First-principles data

At the DFT (r2SCAN) level, the Sm-Pt-Al compound SmPtAl (Pnma) shows a field gradient Vzz (Pt) of 33.5 ×10²¹ V/m² and a field gradient's asymmetry (Pt) of 0.33.
According to DFT (r2SCAN), the Y-Ir-Ga compound Y2Ir2Ga (Immm) has a field gradient Vzz (Ir) of -37.3 ×10²¹ V/m², a field gradient's asymmetry (Ir) of 0.79, a quadrupole coupling size (Ir) of 737 MHz and a highest NQR line (Ir) of 405 MHz.
According to DFT (r2SCAN), BaIr2GaB (barium iridium gallium boride) (I4mm) has a field gradient Vzz (Ir) of 40.4 ×10²¹ V/m² and a field gradient's asymmetry (Ir) of 0.31.
According to r²SCAN+U+rVV10, Rb3Hg2NiCl9 (P-3m1) has a field gradient Vzz (Hg) of -0.56 ×10²¹ V/m², a field gradient's asymmetry (Hg) of 0.50, a quadrupole coupling size (Hg) of 5.27 MHz, a highest NQR line (Hg) of 2.74 MHz and a field gradient's asymmetry (Ni) of 0.88.
According to DFT (r2SCAN), the Sc-Rh-Ir-Sn compound ScRhIrSn (I-4m2) has a field gradient Vzz (Ir) of 8.03 ×10²¹ V/m², a field gradient's asymmetry (Ir) of 0.00, a quadrupole coupling size (Ir) of 158 MHz and a highest NQR line (Ir) of 79.2 MHz.
According to DFT (r2SCAN), ZrPt2 (I4/mmm) has a field gradient Vzz (Pt) of -24.7 ×10²¹ V/m² and a field gradient's asymmetry (Pt) of 0.00.
According to r²SCAN+rVV10, Li2MgHgI6 (R3) has a field gradient Vzz (Hg) of 48.1 ×10²¹ V/m² and a field gradient's asymmetry (Hg) of 0.00.
According to DFT (r2SCAN), LaPdAuSi2 (lanthanum palladium gold silicide) (I-4m2) has a field gradient Vzz (La) of 0.38 ×10²¹ V/m², a quadrupole coupling size (La) of 1.88 MHz, a highest NQR line (La) of 0.404 MHz and a field gradient Vzz (Pd) of -0.48 ×10²¹ V/m².
At the DFT (r2SCAN) level, the Sc-Co-Ir compound Sc5Co4Ir (P4/mmm) shows a field gradient Vzz (Ir) of -5.38 ×10²¹ V/m², a field gradient's asymmetry (Ir) of 0.00, a quadrupole coupling size (Ir) of 106 MHz and a highest NQR line (Ir) of 53.0 MHz.
At the DFT (r2SCAN) level, Sc3Ir3Ge2B (P-62m) shows a field gradient Vzz (Ir) of 16.2 ×10²¹ V/m² and a field gradient's asymmetry (Ir) of 0.10.
At the DFT (r2SCAN) level, BaIrAl2 (R-3m) shows a field gradient Vzz (Ir) of 15.3 ×10²¹ V/m² and a field gradient's asymmetry (Ir) of 0.00.
According to DFT (r2SCAN), the Ni-Ir-Zn compound NiIr2Zn4 (I4/mmm) has a field gradient Vzz (Ir) of -13.0 ×10²¹ V/m² and a field gradient's asymmetry (Ir) of 0.80.
At the DFT (r2SCAN) level, the Ba-Ir-Ga compound BaIr2Ga2 (I4/mmm) shows a field gradient Vzz (Ir) of 24.8 ×10²¹ V/m² and a field gradient's asymmetry (Ir) of 0.00.
At the DFT (r2SCAN) level, RaAu2O4 (I41/a) shows a field gradient Vzz (Au) of 13.5 ×10²¹ V/m², a field gradient's asymmetry (Au) of 0.32, a quadrupole coupling size (Au) of 178 MHz and a highest NQR line (Au) of 90.5 MHz.
According to DFT (r2SCAN), NiRuIr (Imm2) has a field gradient Vzz (Ir) of -6.67 ×10²¹ V/m², a field gradient's asymmetry (Ir) of 0.03, a quadrupole coupling size (Ir) of 132 MHz and a highest NQR line (Ir) of 65.8 MHz.
According to r²SCAN+rVV10, Hg2TaV2S6 (mercury tantalum vanadium sulfide) (P-1) has a field gradient Vzz (Hg) of 22.4 ×10²¹ V/m², a field gradient's asymmetry (Hg) of 0.95, a quadrupole coupling size (Hg) of 210 MHz and a highest NQR line (Hg) of 120 MHz.
At the DFT (r2SCAN) level, the Ti-Pt-Bi compound Ti6PtBi2 (P-62m) shows a field gradient Vzz (Pt) of 24.1 ×10²¹ V/m² and a field gradient's asymmetry (Pt) of 0.07.
According to DFT (r2SCAN), CaIr2Al2 (P4/mbm) has a field gradient Vzz (Ir) of -36.2 ×10²¹ V/m² and a field gradient's asymmetry (Ir) of 0.33.
According to DFT (r2SCAN), the Fe-Co-Pt compound FeCo5Pt6 (Immm) has a field gradient Vzz (Fe) of -1.22 ×10²¹ V/m².
According to DFT (r2SCAN), the Ca-Au-Zn compound CaAu2Zn6 (P4/mmm) has a field gradient Vzz (Au) of -17.8 ×10²¹ V/m² and a field gradient's asymmetry (Au) of 0.00.
According to DFT (r2SCAN), the Ba-Mg-Pt-Ga compound BaMg2PtGa (P4/mmm) has a field gradient Vzz (Pt) of -8.90 ×10²¹ V/m² and a field gradient's asymmetry (Pt) of 0.00.
According to r²SCAN+U, Cu3Ir4O12 (copper iridium oxide) (Im-3) has a field gradient Vzz (Ir) of 11.5 ×10²¹ V/m² and a field gradient's asymmetry (Ir) of 0.00.
According to r²SCAN+rVV10, CsK2Hg2Br7 (cesium potassium mercury bromide) (I4/mmm) has a field gradient Vzz (Hg) of -6.97 ×10²¹ V/m², a field gradient's asymmetry (Hg) of 0.00, a quadrupole coupling size (Hg) of 65.2 MHz and a highest NQR line (Hg) of 32.6 MHz.
According to DFT (r2SCAN), Zr3RhIr2Ga3 (P-62m) has a field gradient Vzz (Ir) of 41.1 ×10²¹ V/m², a field gradient's asymmetry (Ir) of 0.00, a quadrupole coupling size (Ir) of 810 MHz and a highest NQR line (Ir) of 405 MHz.